Simulation summary

Task: estimate the DFT (PBE) result for the (10-10) surface of SiGe (R-3m) (3.4 Å film, hydrogen-capped).
Answer: E_vac − E_CBM 2.98 eV

Q: What does r²SCAN+D3(BJ) give for the (3 1 1) antifluorite lithium telluride surface (11.8-Å-thick slab)?
A: The E_vac − E_CBM is 2.21 eV.

Q: What does DFT (PBEsol) give for the (0 1 0) SnGe2N4 surface (P21/m, #11) (4.8-Å-thick slab)?
A: The E_vac − E_CBM is 5.81 eV.

Task: estimate the DFT-LDA result for a 2D slab of lead tin oxide PbSn3O4 (Pmm2, #25) (1 monolayer) (remark: doubtful).
Answer: E_vac − E_CBM 3.09 eV

Task: estimate the HSE06@PBE result for the (11-20) GaAl2AsSb2 surface (P3m1, #156) (4.3-Å-thick slab).
Answer: E_vac − E_CBM 3.41 eV

Task: estimate the rSCAN result for the (1 0 0) surface plane of hafnium titanate (HfTiO4) (I-4m2, #119) (7.7-Å-thick slab).
Answer: E_vac − E_CBM 3.70 eV

Task: estimate the DFT (PBE) result for an Al-on-Cd substitution (Al(Cd)) in a sheet of cadmium iodide (CdI2) (in-plane strain ε_xx = ε_yy = +2.25%, 14.3% Al).
Answer: E_vac − E_CBM 4.13 eV

Task: estimate the HSE06 hybrid DFT result for the (11-20) surface of CsCd4P3 (R-3m) (10.9 Å film).
Answer: E_vac − E_CBM 3.48 eV

Task: estimate the DFT (PBEsol) result for the (11-20) surface of wurtzite MgTe (P63mc) (13.7 Å film).
Answer: E_vac − E_CBM 3.33 eV

Q: What does DFT (PBEsol) give for a sheet of ZrV2O6H2 (P-3m1) (2 layers)?
A: The E_vac − E_CBM is 5.19 eV.

Task: estimate the r2SCAN meta-GGA result for the (0 1 0) surface plane of scandium aluminum indium nitride Sc4AlInN6 (C2/m, #12) (9.4-Å-thick slab).
Answer: E_vac − E_CBM 2.28 eV

Q: What does PBE0@PBE give for a 2D slab of cadmium tin sulfide CdSnS2 (R3m, #160) (layer count 3) (remark: doubtful)?
A: The E_vac − E_CBM is 5.18 eV.

Q: What does DFT (PBEsol) give for the (11-20) surface plane of cadmium mercury telluride CdHgTe2 (P3m1, #156) (4.6-Å-thick slab)?
A: The E_vac − E_CBM is 3.43 eV.

Task: estimate the r2SCAN meta-GGA result for the (1 1 0) surface plane of aluminum nitride (AlN) (F-43m, #216) (15.6-Å-thick slab).
Answer: E_vac − E_CBM 2.52 eV
Measurements on AlN (phase not stated) find an electron affinity of 1.9 eV (clean surface, approximate).

Q: What does DFT (PBE) give for the (001) surface of KNaTe (Pnma) (18.8 Å film)?
A: The E_vac − E_CBM is 1.75 eV.

Q: What does revPBE+D3 give for the (11-20) surface of Cd3SeTe2 (P3m1) (4.6 Å film)?
A: The E_vac − E_CBM is 3.21 eV.

Task: estimate the vdW-DF-cx result for a sheet of SnGeS2Se2 (Pm) (1 layer) (remark: doubtful).
Answer: E_vac − E_CBM 5.48 eV

Q: What does RPBE give for the (11-20) surface plane of cadmium zinc telluride CdZnTe2 (R3m, #160) (8.9-Å-thick slab)?
A: The E_vac − E_CBM is 3.35 eV.

Task: estimate the DFT (PBE) result for the (11-20) In2AlAsSb2 surface (P3m1, #156) (9.0-Å-thick slab).
Answer: E_vac − E_CBM 3.98 eV

Q: What does DFT (PBE) give for the (11-20) surface of HfZr2S6 (P-3m1) (9.4 Å film)?
A: The E_vac − E_CBM is 4.88 eV.

Q: What does PBE0 give for a 2D slab of GeBiInTe4 (in-plane strain ε_xx = ε_yy = +1%) (remark: doubtful)?
A: The E_vac − E_CBM is 4.21 eV.

Task: estimate the DFT (PBEsol) result for the (10-10) B4 magnesium oxide surface (11.4-Å-thick slab).
Answer: E_vac − E_CBM 2.59 eV
Experimentally, MgO (Fm-3m) has an electron affinity of 1 eV.

Task: estimate the r2SCAN meta-GGA result for a sheet of InGa3Te2SeS (remark: doubtful).
Answer: E_vac − E_CBM 3.97 eV

Task: estimate the r2SCAN meta-GGA result for the (100) surface of rutile SnO2 (P42/mnm) (7.2 Å film).
Answer: E_vac − E_CBM 6.12 eV
In experiments on SnO2 (P42/mnm), the electron affinity is 4.3 eV.